Simulation summary

With HSE06, we obtain for a V_O–H complex near the SiO2/polar GaN interface (Ga-face (0001) GaN/a-SiO2 interface 1, 5.8 Å into the SiO2) (remark: one site in one model; the passivant doesn't stay bonded at the defect; the defect moves or rebonds away from this site; not checked against measurements) a passivation reaction energy (negative if exothermic) exchanging atoms with H2 molecules (Fermi level at mid-gap of GaN) of -1.07 eV.

Calculations on an O atom (bonded to 4 In; to 3 In without the defect; 3.47 Å from the defect) at an O vacancy with one H 3.7 Å away (charge -1; as H on metal; the missing O was bonded to 2 In and 2 Zn; the metals nearest to the vacant site are Zn at 1.8 Å, In at 2.0 Å, Zn at 2.3 Å, In at 2.7 Å and In at 3.4 Å) in a-In–Ga–Zn–O with cation ratio In:Ga:Zn = 5:1:6 with LAK on r²SCAN geometries (remark: such values missed their lab check; a learned potential made the glass; it may ionize in a larger cell; metals trap two of the electrons, and in HSE06 such forms are almost never as stable as charge +1) yield a quadrupole coupling C_Q of ¹⁷O of 2.58 MHz.

With DD-r²SCAN, we obtain for the vacancy-C pair (VO–CO) in monoclinic gallium(III) oxide (on O bonded to 3 Ga at 1.91 Å on average and O bonded to 4 Ga at 2.01 Å on average, magnetization 1 μB per cell at charge -1 and 0 μB per cell at charge -2, not the lowest-energy form at charge -2) (remark: one charge is never the lowest (negative U)) a transition level above valence band (-1/-2) of 4.75 eV and a transition level below conduction band (-1/-2) of 0.79 eV.

With r²SCAN, we obtain for an O atom (bonded to 2 In and 2 Ga; to 1 In and 2 Ga without the defect; 3.38 Å from the defect) at an O vacancy (charge 0; the missing O was bonded to 2 In and 1 Zn; nearest metals In at 1.8 Å, Zn at 2.0 Å, In at 2.1 Å, In at 3.5 Å and Ga at 3.5 Å) in a-In–Ga–Zn–O with cation ratio In:Ga:Zn = 4:2:3 (remark: not checked against measurements; a learned potential made the glass; with the core hole its sign may differ) an initial-state O 1s binding-energy shift (relative to its element's mean in the defect-free film) of 0.46 eV and an initial-state O 1s binding-energy shift (relative to the same atom without the defect) of -0.23 eV.

Calculations on the aqueous cleavage of the Sc-N bond of Sc(OH)F(H2O)-NHSc(OH)2(H2O) (a cluster model of ScN) by HCl (3 further explicit waters, etchant at 1 mol/L, its parts already together, a path on which the metal first binds the new group) with PBE0-D3(BJ)/SMD//B3LYP-D4 (remark: this method missed its lab check; includes the metal's uptake of water; the metal may hold too few waters; forms with a further bridge, which can be much lower, were left out) yield a Gibbs energy of the reactant complex relative to the separated reactants (25 °C) of -110.2 kJ/mol, a Gibbs energy of the first transition state relative to the separated reactants (Sc-Cl forms, 25 °C) of -72.1 kJ/mol, a Gibbs energy of the intermediate relative to the separated reactants (with the bond whole and a new group other than water on the metal, 25 °C) of -108.7 kJ/mol, a Gibbs energy of the second transition state relative to the separated reactants (Sc-N breaks and H transfer, 25 °C) of -63.0 kJ/mol and a Gibbs energy of the product complex relative to the separated reactants (25 °C) of -166.7 kJ/mol.

Calculations on P on S's site in free-standing monolayer WS2 (2H) under 2% biaxial compression with dielectric-dependent range-separated hybrid r²SCAN (remark: depends on the cell's size; such values missed their lab check) yield a transition level above valence band (0/-1) of 0.93 eV, a transition level below conduction band (0/-1) of 2.19 eV and a transition level relative to the vacuum level (0/-1) of -5.43 eV.

With HSE06 on r²SCAN geometries, we obtain for an In atom (bonded to 5 O at 2.06 to 2.24 Å) in a-In–Ga–Zn–O with cation ratio In:Ga:Zn = 2:1:3 (melt-quench model no. 4, without defects) (remark: such values missed their lab check, which had only other elements; a learned potential made the glass) a quadrupole coupling C_Q of ¹¹⁵In of -291 MHz.

Calculations on the elementary step CH3CHCH2* → CH2CHCH2* + H* on the Cl-precovered (5.1 per nm²) Si-terminated IrSi(011) surface, axes b < a < c (supercell area of 1.57 nm²) with harmonic transition-state theory on r²SCAN+rVV10//rev-vdW-DF2 (remark: the same calculation in rev-vdW-DF2 missed its lab check on clean surfaces' barriers; the layer rearranges into a higher form than its reference, and a lower one may exist) yield a log10 of the forward rate constant in s⁻¹ (200 °C) of 9.2, a log10 of the forward rate constant in s⁻¹ (300 °C) of 9.9, a log10 of the forward rate constant in s⁻¹ (400 °C) of 10.4 and a log10 of the backward rate constant in s⁻¹ (300 °C, per site at unit coverages) of 7.7.

With ωB97M-V//ωB97X-D3(BJ), we obtain for the gas-phase reaction MoCl5(C5H5N) → MoCl5 + C5H5N (py: pyridine) (remark: not checked against measurements) a bond dissociation energy at 0 K of 1.11 eV.

Calculations on the protonolysis reaction InCl3 + (CH3)2NNH2 → In(CH3N(CH3)NH)Cl2 + HCl in the gas phase with ωB97X-D3(BJ) yield a In-Cl distance (reacting bond in the first reactant) of 2.28 Å, a In-Cl Mayer bond order (reacting bond in the first reactant) of 1.06, a Hirshfeld charge on the In in the first reactant of 0.67 e, a H-N distance (reacting bond in the second reactant) of 1.01 Å and a H-N Mayer bond order (reacting bond in the second reactant) of 0.99.

With r²SCAN + Landauer transport, we obtain for P at the fcc Cu Σ13(431)[-111] STGB (substitutional at Cu site, 3.07 solute atoms/nm²) (remark: this method missed its lab check on pure metals' clean boundaries; may not be converged) a specific resistance added to the clean boundary's of 0.312 fΩ m², a specific resistance of 0.453 fΩ m², a mean electron reflection probability of 34.4 % and a Landauer conductance per area of 0.7580 ×10¹⁵ S/m².

With r²SCAN+rVV10, we obtain for the band of the wag of CH2 bonded to C and Si (one mode per cell) at the reacting site after the step O-H* + O-Si(nPr)Cl2* → (O)2Si(nPr)Cl* + HCl (earlier: Si(nPr)Cl3 binds at O-H and loses Cl as HCl) on amorphous SiO2 with 4.1 OH per nm² (1.5 nm² cell) (remark: not checked against measurements; one small patch, and a learned potential made the glass; the product may have lower forms) an infrared intensity (per cell, field normal to the surface) of 9.6 km/mol.

Calculations on the third transition state in the aqueous cleavage of the B-O bond of B(OH)2-OSi(OH)3 (a cluster model of borosilicate glass) by HF (no further explicit waters, etchant at 1 mol/L, associative path; at this point: B-O breaks and H transfer) with ωB97M-V/SMD//B3LYP-D4 yield a B-O Wiberg bond order (bond to the leaving group) of 0.55, an intrinsic atomic orbital charge on the central B of 1.01 e and an intrinsic atomic orbital charge on the leaving O of -0.86 e.

With HSE06, we obtain for a substitutional Cr impurity (CrGe) in germanium (at the measured lattice, charge -1, spin 3/2, about C3v symmetry, nucleus: Ge with 4 Ge at 2.43 to 2.46 Å, 3.96 Å from the atom with the most spin, mean of 3 alike) (remark: may be spin-contaminated; sensitive to the k-mesh) a net spin on the atom (in its Voronoi cell) of -0.003 electrons, a net s spin on the atom (in its PAW sphere) of 0.002 electrons and a net p spin on the atom (in its PAW sphere) of -0.005 electrons.

With BEEF-vdW on rev-vdW-DF2 geometries, we obtain for an ordered monolayer of the phosphonic acid C12H27O3P (R-PO(OH)2 → RPO3H* + ½ H2, R = dodecyl) on bare RuAl(110) (3.19 molecules per nm², 2 per cell) (remark: not checked against measurements; r2SCAN+rVV10's magnetism here may be an artefact) a reaction energy per molecule (from the uncoated surface and the gas, negative if favourable) of -2.36 eV and a work function of the uncoated surface of 4.91 eV.

With PBEsol on HSE06 geometries, we obtain for the F-Ga pair (F_i–Ga_Zr) in monoclinic zirconium dioxide (charge -1, spin 1/2, about C1 symmetry, nucleus: O with 3 Zr at 2.05 to 2.11 Å, 4.59 Å from the atom with the most spin) (remark: this charge is never the stable one) an isotropic ¹⁷O hyperfine coupling a of -4.07 MHz, an axial ¹⁷O hyperfine coupling b (A∥ = a + 2b) of -4.59 MHz, a quadrupole coupling eQVzz/h of ¹⁷O of -0.61 MHz and a net spin on the atom (in its Voronoi cell) of 0.029 electrons.

With LDA on r²SCAN+rVV10 geometries, we obtain for a shorted capacitor of tetragonal (P4mm) PbZr0.5Ti0.5O3 (001) between Co-ended CoAl(001) electrodes (16 cation planes thick, ending in (Zr,Ti)O2 below and PbO above, ordered alloy, CsCl-type CoAl strained to fit the film, abrupt single-domain model) (remark: not checked against measurements; an energy is sensitive to spin) an energy difference between the polarities (polarized up minus down) of 0.29 J/m².

Calculations on an O atom (bonded to 2 Ga and 2 Zn; 3.25 Å from the defect) at an O vacancy holding one H (charge -1; as H on metal; the missing O was bonded to 1 In, 1 Ga and 1 Zn; nearest metals Ga at 1.6 Å, Zn at 1.7 Å, In at 2.5 Å, Zn at 3.2 Å and Ga at 3.2 Å) in a-In–Ga–Zn–O with cation ratio In:Ga:Zn = 1:2:1 with LAK on r²SCAN geometries (remark: such values missed their lab check; a learned potential made the glass; metals trap two of the electrons, and in HSE06 such forms are almost never as stable as charge +1) yield a quadrupole coupling C_Q of ¹⁷O of -2.10 MHz.

Calculations on Si on La's site in hexagonal La2O3 (space group P-3m1) (charge +1, nearly C3v symmetry, local vibrational mode: the 3rd highest of 3, mainly a stretch of O-Si) with r²SCAN (remark: its lab check passed, but had no case like this) yield a harmonic wavenumber of 774 cm-1 and a harmonic wavenumber (³⁰Si in place of ²⁸Si at the defect's Si) of 765 cm-1.

With HISS, we obtain for the vacancy-Sn pair (VIn–SnIn) in bixbyite indium(III) oxide (space group Ia-3, no. 206) (on In bonded to 6 O at 2.18 Å on average and In bonded to 6 O at 2.19 Å on average, magnetization 1 μB per cell at charge -1 and 0 μB per cell at charge -2, not the lowest-energy form at charge -2) (remark: one charge is never the lowest (negative U); the host also self-traps holes; such values missed their lab check) an emission width at 0 K (hole capture at charge -2) of 0.50 eV.

Calculations on P on Si's site with added H near the interface of HfO2 on Si(001) (0.4 Å into the Si from interface 1, the upper (001) face of Si against HfO2) with HSE06 (remark: one site in one model; includes a wider rearrangement of the stack; this method missed its lab check) yield a transition level above valence band of Si (0/-2) of 0.72 eV.

With rev-vdW-DF2, we obtain for an ordered monolayer of the phosphonic acid C12H27O3P (R-PO(OH)2 → RPO3H* + ½ H2, R = dodecyl) on bare Re(0001) (4.36 molecules per nm², 2 per cell) (remark: this kind of calculation missed its lab check; such tilts were far too large) a mean tilt of the tails from the surface normal of 41.5 degrees.

With r²SCAN-D4/SMD//B3LYP-D4, we obtain for the aqueous cleavage of the Si-C bond of SiF3-C6H5 (a cluster model of a low-k film, as made or after a plasma) by OH⁻ (3 additional explicit water molecules, 1 M etchant, associative mechanism) (remark: this method missed its lab check; the change with temperature is unreliable) a log10 of the Eyring rate per bond in s⁻¹ (80 °C, 1 mol/L of etchant) of -4.1.

Calculations on an N atom (bonded to H and 2 C, and to Si of the surface) of intact adsorbed HNMe2 on pristine β-Si3N4(10-10) (surface concentration Γ = 0.76 nm⁻²) with PBEsol ΔSCF on r²SCAN+rVV10 geometries (remark: its lab check passed, but had no case like this; a bond of the surface opens) yield a core-level N 1s binding energy (from the vacuum level of the adsorbate-free surface, calibrated to one measured line) of 408.06 eV and a core-level N 1s binding-energy shift (relative to the substrate's own line) of 4.40 eV.

Calculations on the reaction GaCl(g) → GaCl* (adsorption of a growth species) on clean InN(000-1)-2×2 with In adatoms (1.30 nm² cell) with r²SCAN+rVV10 (remark: not checked against measurements; a bond of the slab itself opens) yield an adsorption energy (negative if bound) of -3.38 eV.

With r²SCAN, we obtain for an O atom (bonded to 3 In and 2 Ga; to 2 In and 2 Ga without the defect; 3.90 Å from the defect) at an O vacancy (charge +2; the missing O was bonded to 1 In and 2 Ga; nearest metals Ga at 2.1 Å, Ga at 2.2 Å, In at 2.9 Å, In at 3.3 Å and Ga at 3.4 Å) in a-In-Ga-O (cation ratio In:Ga = 1:2) (remark: not checked against measurements; a learned potential made the glass; without the cell's charged background, about 0.2 eV higher per unit of positive charge; with the core hole its sign may differ) an initial-state O 1s binding-energy shift (relative to its element's mean in the defect-free film) of 0.73 eV and an initial-state O 1s binding-energy shift (relative to the same atom without the defect) of 0.47 eV.

Calculations on the reactant complex of the gas-phase ligand exchange RhHCl2 + BH3 → RhH2Cl + BH2Cl (triplet) with ωB97X-D3(BJ) yield a Rh-Cl distance (bond that the reaction breaks) of 2.21 Å, a Rh-Cl Mayer bond order (bond that the reaction breaks) of 1.00, a B-H distance (bond that the reaction breaks) of 1.35 Å, a B-H Mayer bond order (bond that the reaction breaks) of 0.58, a Rh-H distance (bond that the reaction forms) of 1.76 Å and a Rh-H Mayer bond order (bond that the reaction forms) of 0.35.

Calculations on a surface Co atom (bonded to 9 Co, and to Cl of the adsorbate; 0.1 Å above the adsorbate-free surface's top heavy atom; one of 6 alike) beside the adsorbed product of the step TiCl3* → TiCl2* + Cl* (earlier: TiCl4 dissociates at its bond to Cl) on bare Co(0001) surface (surface concentration Γ = 1.19 nm⁻²) with RPBE ΔSCF on r²SCAN+rVV10 geometries (remark: its lab check passed, but had no case like this; the product may have lower forms; about the mean of a spin-split line) yield a core-level Co 2p3/2 binding-energy shift (relative to the substrate's own line) of -0.19 eV.

Calculations on Al(C2H5)3 adsorbed on Al-terminated Al3Ta(110) precovered with 15.1 F per nm² (1.4 nm² cell) with rev-vdW-DF2 (remark: the surface itself rearranges; the layer has a lower arrangement that the search missed; the search may have missed a lower arrangement of the layer; may include a further rebuilding of the surface) yield a Al-C bond length within the adsorbate of 2.00 Å and a longest C-C bond length within the adsorbate of 1.54 Å.

With r²SCAN with HSE06 band edges, we obtain for Mg-site Pb (PbMg) in MgZn7Se8 (space group F-43m, no. 216) (atomically ordered alloy) (remark: a further charge may be stable) a highest stable charge of 2 e and a lowest stable charge of 0.00 e.

Calculations on the reaction TiCp2* → Ti(cyclo[CCHCHCHCH])(Cp)* + H* on Si-terminated TiSi(210) (axes b < c < a) with rev-vdW-DF2 (remark: this method puts whole depositions too far uphill; the surface itself rearranges; an adsorbate's ring lies on the surface, and has nearly left its metal) yield a reaction energy (each species adsorbed separately) of -0.36 eV.

Calculations on an O atom (bonded to 4 In; 3.46 Å from the defect) at an O vacancy holding two H (charge +2; as one H on metal and a hydroxyl; the missing O was bonded to 2 In and 1 Zn; nearest metals Zn at 1.8 Å, In at 2.2 Å, In at 2.5 Å, In at 3.4 Å and In at 3.4 Å) in a-In-Zn-O (cation ratio In:Zn = 5:1) with HSE06 on r²SCAN geometries (remark: such values missed their lab check; a learned potential made the glass) yield a quadrupole coupling C_Q of ¹⁷O of -1.69 MHz.